Simulation summary

Within PBE0-D3(BJ)//ωB97X-D3(BJ), the gas-phase electron-impact dissociative ionization e + IrO(OH)₂ → Ir(OH)₂⁺ + O + 2e (remark: not checked against measurements; includes a large, rough spin-orbit shift) is found to have a reaction threshold energy from thermochemistry at 0 K of 13.42 eV. Within r2SCAN-D4//ωB97X-D3(BJ), the formation of the CO⁺/Ir(CO)⁻ ion pair in electron collisions with free Ir(CO)₂ molecules (remark: not checked against measurements; includes a large, rough spin-orbit shift) is found to have a reaction threshold energy from thermochemistry at 0 K of 14.82 eV. Within r2SCAN-D4//ωB97X-D3(BJ), the gas-phase dissociative electron attachment e⁻ + Sb(OMe) → Sb⁻ + OCH3 (remark: not checked against measurements) is found to have a reaction threshold energy from thermochemistry at 0 K of 1.31 eV. the gas-phase dissociative ionization e⁻ + Al(C5Me5)Me2 → Al(C5Me5)Me + CH3⁺ + 2 e⁻ was studied in ωB97M-V//ωB97X-D3(BJ) (remark: not checked against measurements), where its reaction threshold energy from thermochemistry at 0 K equals 13.12 eV.